bare GaAs(110), Si atom (in Cl5Si2; bonded to 3 Cl and Si) of reacted Si2Cl6 (split into Cl5Si2 (on As) and Cl (on Ga)), coverage 0.74 per nm²
functional: r2SCAN+rVV10
remark: other products may be lower
distance from Si to its nearest bonded Cl neighbour: 2.02 Å
d$_{max}$(Si–Cl): 2.09 Å
d_Si-Si: 2.37 Å
height relative to the topmost heavy atom of the surface before adsorption: 3.0 Å

fluorine-terminated m-HfO$_2$(001) with a bridging F density of 7.6 nm⁻², Si atom (in Cl3Si; bonded to 3 Cl, and to O of the surface) of reacted SiCl4 (split into Cl3Si (on Hf and O) and Cl (on Hf)), adsorbed at a surface density of 0.95 × 10¹⁴ per cm²
functional: r2SCAN+rVV10
remark: one of several forms of this termination; the surface is metastable, as it has a lower form; other products may be lower
distance from Si to its nearest bonded Cl neighbour: 2.01 Å
d$_{max}$(Si–Cl): 2.09 Å
silicon–oxygen bond distance to the surface: 1.64 Å
height relative to the topmost heavy atom of the surface before adsorption: 1.5 Å